r2SCAN + T-matrix and Boltzmann transport predicts that a Pt-for-Si substitution (Pt_{Si}) in beta-SiC (net charge: +1, unpaired electrons: 1, free-carrier scattering omitted) (remark: this method missed its lab check on dopants that give free carriers; the defect's scattering is probably a little low; leaves out scattering by the defect's spin or reorientation; rough, as its electronic state depends on the k-points; sensitive to a small gap between the defect's levels) has a κ_lat(300 K) at a defect concentration of 1×10¹⁷ cm⁻³ of 479 W m⁻¹ K⁻¹, a 300 K lattice thermal conductivity at a defect density of 1E18 cm-3 of 398 W m⁻¹ K⁻¹, a 300 K lattice thermal conductivity at a defect density of 1E19 cm-3 of 249 W m⁻¹ K⁻¹, a phonon thermal conductivity at 300 K and a defect density of 1 × 10²⁰ cm⁻³ of 89.2 W m⁻¹ K⁻¹ and a lattice part of the thermal conductivity at 300 K with 1 × 10²¹ defects per cm³ of 17.5 W m⁻¹ K⁻¹.